First-principles data

At the optPBE-vdW level, FePd2Au [R-3m] shows a net magnetic moment μ of 0.9 μ_B/atom.